{"compound": "pristine Ru(0001)", "system": "reaction Hf(NEtMe)4 → Hf(NEtMe)3* + NEtMe* (Hf(NEtMe)4 = tetrakis(ethylmethylamido)hafnium), 1.01 nm² cell", "method": "r2SCAN+rVV10", "remark": "crowded by its periodic images", "dTS(Hf–N) of the bond cleaved in the reaction [Å]": 2.54, "lower bound on the imaginary frequency of the transition state [cm⁻¹]": 133}